Computed values

At the r²SCAN on r²SCAN+rVV10 geometries level, Mg in place of Al paired with Hf in place of Al at the 180° domain wall on (21-30) in wurtzite AlN (an IDB* with a kink every 2½ cells, whose step moves those kinks, charge 0, defect at (0.333, 0.667, 0) and (-0.667, -0.333, 0) of the non-polar parent's cell, one defect per 82 Å² of wall) (remark: not checked against measurements) shows a binding energy to the wall (positive if they attract) of 0.039 eV and a size of its energy difference between the two domains of 0.000 eV.
According to LAK on r²SCAN geometries, an O atom (of a hydroxyl; neighbours Ga at 1.85 Å (which has 4 O), In at 2.11 Å (6 O); H at 1.003 Å; 1.0 Å from the defect) at interstitial H (charge +1; as a hydroxyl; nearest metals Ga at 2.5 Å, Ga at 2.5 Å, In at 2.6 Å, Ga at 2.9 Å and Ga at 3.3 Å) in amorphous In-Ga-Zn-O (In:Ga:Zn = 1:2:1) (remark: such values missed their lab check; a learned potential made the glass) has a quadrupole coupling C_Q of ¹⁷O of 5.32 MHz and a field-gradient asymmetry η of 0.80.
According to ωB97M-V/C-PCM//B3LYP-D4, the aqueous cleavage of the Si-Si bond of SiH2(OH)-SiH2BH3⁻ (a cluster model of boron-doped silicon) by HF (3 further explicit waters, etchant at 1 mol/L, associative path) (remark: this method missed its lab check; in ωB97M-V/SMD it lies below a neighboring minimum, so is no barrier from that side) has a Gibbs energy of the first transition state relative to the separated reactants (Si-F forms and 2 H transfers, 25 °C) of 72.3 kJ/mol.
At the PBE0-D3(BJ)/SMD//B3LYP-D4 with no outer waters and a literature proton hydration energy level, the dissociation of [Co(C2H8N2)(H2O)4]²⁺ into [Co(C2H8N2)(OH)(H2O)2]⁺, H2O and H⁺ in water (ligand, in any protonation state: ethylenediamine) (remark: the same calculation in ωB97M-V/SMD missed its lab check; the method's mean absolute error on like measurements is 4.1 log units) shows a pKa at 25 °C of 11.9.
According to PBEsol, tetragonal WSi2 (No. 139) (C11b structure, under a constant hydrostatic tension of 2 GPa, in tension along [100], other stresses relaxed, stress and strain counted from the hydrostatic state) has a true tensile stress (at 1% tensile strain) of 3.84 GPa, a true tensile stress (at 2.5% tensile strain) of 9.17 GPa, a true tensile stress (at 5% tensile strain) of 17.1 GPa, a true tensile stress (at 7.5% tensile strain) of 23.8 GPa, a true tensile stress (at 10% tensile strain) of 29.4 GPa and a true tensile stress (at 12.5% tensile strain) of 34.0 GPa.
At the PBE0-D3(BJ)//ωB97X-D3(BJ) level, the gas-phase dissociative ionization e⁻ + NbF4(NHMe) → NbF4⁺ + NHMe + 2 e⁻ (remark: not checked against measurements) shows a thermochemical threshold energy at 0 K of 11.39 eV.
At the rev-vdW-DF2//r²SCAN+rVV10 level, the reaction Ga* + 3 F* + 2 CH4(g) → Ga vacancy + GaF(CH3)2(g) + 2 HF(g) at a top Ga atom (originally bonded to 3 F and 2 O) on fluorinated β-Ga2O3(010), with 11.6 F per nm² (1.37 nm² cell) (remark: r2SCAN+rVV10 missed its lab check on which materials etch; the surface is metastable, as it has a lower form) shows an overall reaction energy per atom removed of 5.46 eV.
At the transition-state theory on rev-vdW-DF2//r²SCAN+rVV10 level, the reaction [C2F3O2]* + Hf(NMe2)4 → NMe2* + [C2F3O2]Hf(NMe2)3 (Hf(NMe2)4 = tetrakis(dimethylamido)hafnium) at a full inhibitor layer of CF3COOH (bound by CF3COOH + NH2* → C2O2F3* + NH3; 3.4 per nm²) on amorphous Si3N4 with surface densities of 4.3 NH2 and 4.3 NH per nm² (1.16 nm² cell, gas at 10 Pa) (remark: not checked against measurements; an unconfirmed saddle; its edge-sharing tetrahedra may be unusually reactive; one patch of a glass that a learned potential made; the slab has a lower form; with estimated vibrations) shows a log10 of the net rate per site in s⁻¹, ignoring competing reactions (150 °C) of -32.5, a log10 of the net rate per site in s⁻¹, ignoring competing reactions (250 °C) of -27.4 and a log10 of the net rate per site in s⁻¹, ignoring competing reactions (350 °C) of -24.0.
According to PBEsol, HfO2:Gd,Sc (antipolar Pbca, Gd = 3.12% of cations, Sc = 3.12% of cations, compensating V_O = 1.56% of O sites) (stress-free, one quasi-random Hf30GdScO63 cell) (remark: not checked against measurements) has a shortest edge of the pseudocubic cell of 5.011 Å, a middle edge of the pseudocubic cell of 5.059 Å and a longest edge of the pseudocubic cell of 5.226 Å.
According to HSE06, Mn on the Ga site in wurtzite GaN (in its lowest form at each charge) (remark: not checked against measurements) has a transition level above the valence band top at a hydrostatic volume change of -1.5% (+1/0) of 0.917 eV, a transition level above the valence band top at a hydrostatic volume change of +1.5% (+1/0) of 0.855 eV, a transition level above the valence band top at -2% biaxial strain in the (001) plane (+1/0) of 0.959 eV, a transition level above the valence band top at +2% biaxial strain in the (001) plane (+1/0) of 0.698 eV, a transition level above the valence band top at -1% strain under uniaxial stress along [100] in the most favourable orientation (+1/0) of 0.846 eV and a transition level above the valence band top at +1% strain under uniaxial stress along [100] in the most favourable orientation (+1/0) of 0.865 eV.
At the r2SCAN level, tungsten interstitial at the extrinsic Frank partial in cubic Si (No. 227) (Burgers vector 1/3⟨111⟩, line along ⟨110⟩, fault plane (111), core structure: 5/7 ring, with every atom fourfold, one defect per 15.4 Å of line) (remark: this method missed its lab check) shows a binding energy to the dislocation (positive if they attract, Fermi level 0.16 eV above the valence band) of 1.22 eV and a binding energy to the dislocation (positive if they attract, Fermi level 0.42 eV above the valence band) of 1.22 eV.
At the optB88-vdW//rev-vdW-DF2 level, CH3OH(ad) → CH2OH(ad) + H(ad) on Cp/Mo(110) (Cp precoverage 2.3 × 10¹⁴ cm⁻²) (1.75 nm² cell) (remark: the same calculation in rev-vdW-DF2 missed its lab check on clean surfaces' barriers) shows an activation barrier from the adsorbed reactant of 0.85 eV and a reverse activation barrier from the separately adsorbed products of 1.26 eV.